Simulation summary

Within HSE06+D3, osmium(VIII) oxide in I-42m, No. 121 (under 4 GPa) is found to have a theoretical smallest direct gap of 4.539 eV.
Within PBEsol, Hg2SiSeS3 in P1, No. 1 is found to have a theoretical smallest direct gap of 1.164 eV.
Within PBEsol, AcAg2BS4 in I222, No. 23 (uniaxial strain ε = -1.2% along [100]) is found to have a theoretical smallest direct gap of 0.469 eV.
Within HSE06, SrHgF4 in P4/mmm, No. 123 (keeping the CaHgF4 lattice) is found to have a theoretical smallest direct gap of 4.531 eV and a median energy of the optical transitions of 15.29 eV.
Within HSE06, PbMgSSe in P-4m2, No. 115 (keeping the CdMgSSe lattice) is found to have a theoretical smallest direct gap of 0.709 eV.
RbK3Na2P2 in P3m1, No. 156 was studied in r²SCAN, where its theoretical smallest direct gap equals 0.754 eV.
Within HLE17, In5PAs4 in I-4, No. 82 (remark: doubtful: the gap is so narrow that the bands may be crossed or inverted) is found to have a theoretical smallest direct gap of 0.041 eV.
Within r²SCAN, AgAl2Te3I in Cm, No. 8 is found to have a theoretical smallest direct gap of 1.672 eV.
Within DD-r2SCANH, Be2Sn2P3As in C2, No. 5 (-2.4% (001) biaxial strain) is found to have a theoretical smallest direct gap of 1.609 eV.
Within SCAN, tetragonal Ru2Ge3 (under 6 GPa) is found to have a theoretical smallest direct gap of 0.377 eV. As measured, Ru2Ge3 (high-temperature, P-4c2) at ambient pressure has a band gap of 0.34 eV (thermal gap).
CuAs3O8 in C2/m, No. 12 was studied in HSE12s (remark: doubtful: it relaxed to a cell whose proportions differ from the given one's by over 8%), where its theoretical smallest direct gap equals 2.234 eV and its hole mass (harmonic mean over directions) equals 8.233 m_e.
SnGe3O6 in R3, No. 146 (under 1 GPa) was studied in SCAN+rVV10, where its theoretical smallest direct gap equals 3.587 eV.
Within LDA, Y2SiMoO8 in I-4, No. 82 (+2.4% (001) biaxial strain, out-of-plane dimension fixed) is found to have a theoretical smallest direct gap of 2.369 eV.
Ba6SeTe3S2 in C2, No. 5 was studied in DD-r2SCANH, where its theoretical smallest direct gap equals 3.176 eV.
bismuth disulfide in C2/m, No. 12 was studied in r2SCAN+D3(BJ), where its theoretical smallest direct gap equals 1.585 eV.
Within evGW0@PBEsol, Hg2Be4S3Se3 in P3m1, No. 156 is found to have a theoretical smallest direct gap of 1.998 eV.